DFT results

Task: estimate the r2SCAN result for the 193Ir Mössbauer spectrum of Nb4Ru4Ir [No. 139].
Answer: Ir Mössbauer shift δ (w.r.t. Ir metal) 1.59 mm/s

Task: estimate the r2SCAN result for Sr6RhGa2 [No. 189].
Answer: V/N 34 Å³ per atom